First-principles data

strontium dialuminate (#15), hafnium incorporated on the strontium sublattice (Hf_Sr), 1 in 4 / GGA-PBEsol (remark: doubtful: two programs disagree under PBEsol) / substitution energy: 4.91 eV
CoHf2Ni6 (#12) / HSE06 hybrid DFT (remark: doubtful: it includes the strain energy of another functional's geometry) / energy of formation: -0.37 eV/atom
Co3Si4Zr2 (#64), (110)-oriented surface, 9.6 Å film / HSE06 hybrid DFT / density of states within about 0.2 eV of the Fermi level: 0.412 states/eV per atom
CZTS (#121), titanium incorporated on the tin sublattice (Ti_Sn), 1 in 5 / HSE06 hybrid DFT / lattice constant a: 5.422 Å / lattice constant c: 10.88 Å / mean distance from the doped site to its 4 nearest neighbours: 2.288 Å / change in volume per atom: -0.972 %